formula  system  method  remark  result
InBi(001) (P4/nmm)/CaSe(100) (Fm-3m) interface  -  r2SCAN+rVV10 with HSE06 band edges  this method failed a lab check: a barrier's change between two metals on one substrate  electron barrier 1.74 eV; hole barrier 1.10 eV
Hf5Ge3/6H-SiC(000-1) metal-semiconductor junction  -  r2SCAN with HSE06 band edges  this method failed its lab check  electron barrier 0.93 eV; hole barrier 1.98 eV
TaB(001) (Cmcm)/In5Cl9(10-11) (R-3c) interface  -  r2SCAN+rVV10 with HSE06 band edges  this method failed a lab check: a barrier's change between two metals on one substrate  electron barrier 1.05 eV; hole barrier 2.63 eV
Ti3SiC2 on O-terminated diamond(110)  -  r2SCAN with HSE06 band edges  this method failed its lab check  electron barrier 4.01 eV; hole barrier 1.29 eV
ScH2 on β-Ga2O3(010)  -  r2SCAN with HSE06 band edges  this method failed its lab check  electron barrier -0.03 eV; hole barrier 4.22 eV
Al(100) contact to ML MoSi2N4  -  r2SCAN+rVV10 with HSE06 band edges  this method failed a lab check: a barrier's change between two contacts, against spectra  electron barrier 0.684 eV; hole barrier 1.693 eV
La3Sn7/Si(110) metal-semiconductor junction  -  r2SCAN with HSE06 band edges  this method failed its lab check  electron barrier 0.62 eV; hole barrier 0.50 eV
CaSi/BAs(110) metal-semiconductor junction  -  r2SCAN with HSE06 band edges  this method failed a lab check: a barrier's change between two contacts on one III–V crystal; this method failed a lab check: a barrier's change between two nitrides or other such compounds on Si or Ge  electron barrier 1.57 eV; hole barrier 0.19 eV
IrO2(110) (P4_2/mnm)/PtO2(110) (Pnnm) interface  -  r2SCAN+rVV10 with HSE06 band edges  this method failed a lab check: a barrier's change between two metals on one substrate  electron barrier 0.68 eV; hole barrier 1.44 eV
HfC/ZnTe(001) metal-semiconductor junction  -  r2SCAN with HSE06 band edges  this method failed a lab check: a barrier's change between two contacts on one III–V crystal; this method failed a lab check: a barrier's change between two nitrides or other such compounds on Si or Ge  electron barrier 0.75 eV; hole barrier 1.20 eV
Pm-3m HoHg(100) on P4/ncc Sr3SiO5(101)  -  r2SCAN+rVV10 with HSE06 band edges  this method failed a lab check: a barrier's change between two metals on one substrate; 4f levels left out  electron barrier 1.48 eV; hole barrier 4.13 eV
Bi on BP(110)  -  r2SCAN with HSE06 band edges  this method failed a lab check: a barrier's change between two contacts on one III–V crystal; this method failed a lab check: a barrier's change between two nitrides or other such compounds on Si or Ge  electron barrier 1.37 eV; hole barrier 0.57 eV
aluminum contact on silicon, Al(001)/Si(001), with sulfur replacing silicon at the interface  impurity sheet density 1.69×10¹⁴ cm⁻²  r²SCAN  a lone dopant may differ; an idealized interface; this method failed its lab check  electron barrier 0.25 eV; hole barrier 0.53 eV
IrO2(100) (P4_2/mnm)/MoTe2(0001) (P6_3/mmc) interface  -  r2SCAN+rVV10 with HSE06 band edges  this method failed a lab check: a barrier's change between two metals on one substrate  electron barrier 0.56 eV; hole barrier 0.65 eV
Cmcm TiSi2(010) on P41212 SiO2(001)  -  r2SCAN+rVV10 with HSE06 band edges  this method failed a lab check: a barrier's change between two metals on one substrate  electron barrier 2.65 eV; hole barrier 4.91 eV
Nb(110)/ZrO2(001) (baddeleyite type)  -  r2SCAN+rVV10 with HSE06 band edges  -  electron barrier 1.03 eV
TaO2.14N0.24/Ga2AsSb interface  -  r2SCAN with hybrid band edges  a learned potential made the glass; this method failed its lab check  electron barrier 1.394 eV; hole barrier 2.983 eV
Th(111) (Fm-3m)/LaP(100) (Fm-3m) interface  -  r2SCAN+rVV10 with HSE06 band edges  this method failed a lab check: a barrier's change between two metals on one substrate  electron barrier -0.46 eV; hole barrier 0.53 eV
Hf4CuSi4/c-BN(110) metal-semiconductor junction  -  r2SCAN with HSE06 band edges  this method failed its lab check  electron barrier 2.93 eV; hole barrier 2.85 eV
LuSi/GaN(000-1) metal-semiconductor junction  -  r2SCAN with HSE06 band edges  this method failed its lab check  electron barrier 0.66 eV; hole barrier 2.49 eV
Pm-3m YPt3(110) on Fd-3m Gd2Ti2O7(110)  -  r2SCAN+rVV10 with HSE06 band edges  this method failed a lab check: a barrier's change between two metals on one substrate; 4f levels left out  electron barrier 0.69 eV; hole barrier 3.80 eV
NbN(10-11) (P-6m2)/Ba3P4(010) (Fdd2) interface  -  r2SCAN+rVV10 with HSE06 band edges  this method failed a lab check: a barrier's change between two metals on one substrate  electron barrier 0.58 eV; hole barrier 0.49 eV
YNi5/AlN(0001) metal-semiconductor junction  -  r2SCAN with HSE06 band edges  this method failed its lab check  electron barrier 2.77 eV; hole barrier 2.84 eV
NbZn3 on 3C-SiC(110)  -  r2SCAN with HSE06 band edges  this method failed its lab check  electron barrier 0.79 eV; hole barrier 1.43 eV